Simulation summary

## BN (F-43m), Sn migration by the interstitial mechanism, path: the lowest for long-range travel, charge +2
DFT-HSE06 results
remark: a rival form or path lies close; not checked against measurements
pressure derivative of the migration barrier, dE_m/dP: 1.4 Å^3
biaxial strain sensitivity of the activation energy for migration, (001) plane, tension positive, signed minimum over orientations: -143 meV/%
biaxial strain sensitivity of the activation energy for migration, (001) plane, tension positive, signed maximum over orientations: 1 meV/%
lower limit over orientations of the slope of hopping barrier versus tensile strain, uniaxial loading along [110]: -406 meV/%
(∂E_m/∂ε)_max over orientations, uniaxial stress along [110], tension positive: 378 meV/%

## theta-Al2O3 (C2/m), N migration by the vacancy mechanism, path: the lowest for long-range travel along one line, on O's site, paired with a vacancy of O, charge -1
DD-r²SCAN results
remark: a rival form or path lies close; not checked against measurements
pressure derivative of the migration barrier, dE_m/dP: 1.8 Å^3
strain derivative of the migration barrier for biaxial strain in the (001) plane (tensile positive): -23 meV/%
strain sensitivity of the diffusion (migration) barrier, ∂E_m/∂ε, uniaxial stress along [100], tension positive: 64 meV/%

## InP, migration of the Hf_{In}–V_{In} pair, path: the lowest for long-range travel, charge -2
DFT-r2SCAN results
remark: this method missed its lab check
pressure derivative of the migration barrier, dE_m/dP: 1.5 Å^3
biaxial strain sensitivity of the activation energy for migration, (001) plane, tension positive, signed minimum over orientations: -55 meV/%
biaxial strain sensitivity of the activation energy for migration, (001) plane, tension positive, signed maximum over orientations: 66 meV/%
lower limit over orientations of the slope of hopping barrier versus tensile strain, uniaxial loading along [110]: -32 meV/%
(∂E_m/∂ε)_max over orientations, uniaxial stress along [110], tension positive: 51 meV/%

## rhombohedral perovskite AlLaO3, interstitial Br (Br_{i}) diffusion, path: the lowest for long-range travel, charge -1
DFT-r2SCAN results
remark: rough, as the host's stress is far from linear; a rival form or path lies close; an unconfirmed saddle; not checked against measurements
pressure derivative of the migration barrier, dE_m/dP: 0.8 Å^3
strain derivative of the migration barrier for biaxial strain in the (001) plane (tensile positive): 10 meV/%
lower limit over orientations of the slope of hopping barrier versus tensile strain, uniaxial loading along [100]: -33 meV/%
(∂E_m/∂ε)_max over orientations, uniaxial stress along [100], tension positive: 26 meV/%

## cubic C (Fd-3m, No. 227), interstitial Ru (Ru_{i}) diffusion, path: the lowest for long-range travel, charge 0
DFT-r2SCAN results
remark: a change of spin could lower the barrier; a rival form or path lies close; this method missed its lab check
pressure derivative of the migration barrier, dE_m/dP: 0.9 Å^3
biaxial strain sensitivity of the activation energy for migration, (001) plane, tension positive, signed minimum over orientations: -355 meV/%
biaxial strain sensitivity of the activation energy for migration, (001) plane, tension positive, signed maximum over orientations: 180 meV/%
lower limit over orientations of the slope of hopping barrier versus tensile strain, uniaxial loading along [110]: -215 meV/%
(∂E_m/∂ε)_max over orientations, uniaxial stress along [110], tension positive: 159 meV/%